First-principles data

decomposition of adsorbed CHCHO to adsorbed HCO and adsorbed CH on the Ru(10$\bar{1}$5) surface was studied in harmonic transition-state theory on RPBE//rev-vdW-DF2, where its log10(k$_f$/s⁻¹) at 200 °C equals 7.8, its log10(k$_f$/s⁻¹) at 300 °C equals 8.8, its log10(k$_f$/s⁻¹) at 400 °C equals 9.4 and its log10 of the backward rate constant in site⁻¹ s⁻¹ at 300 °C and unit coverages equals 4.4. the elementary step MoHF$_5$* + H* → MoF$_5$* + H$_2$* on Mo(110) was studied in harmonic transition-state theory on r2SCAN+rVV10//rev-vdW-DF2 (remark: the same calculation in rev-vdW-DF2 missed its lab check on barriers; only an estimate, as no saddle converged), where its log₁₀(k$_1$/s⁻¹), forward step, per site with θ = 1 for each adsorbed reactant, T = 200 °C equals 0.9, its log₁₀(k$_1$/s⁻¹), forward step, per site with θ = 1 for each adsorbed reactant, T = 300 °C equals 3.4, its log₁₀(k$_1$/s⁻¹), forward step, per site with θ = 1 for each adsorbed reactant, T = 400 °C equals 5.1 and its log10 of the backward rate constant in site⁻¹ s⁻¹ at 300 °C and unit coverages equals 4.8.